First-principles data

Q: What does DFT-PBEsol give for Au incorporated on the Pd sublattice (Au_Pd) (site 4 of 4) in LaPd8In2 (P-1) (1 in 24)?
A: The density of states N(E) averaged over approximately E_F ± 0.4 eV is 0.431 states/eV per atom.

Q: What does DFT (r2SCAN) give for a neutral B interstitial (B_i) in GaAlBN3 (Cmc2_1) (24-atom cell)?
A: The total magnetization of the cell is 1 μ_B and the maximum site-projected spin moment is 0.122 μ_B.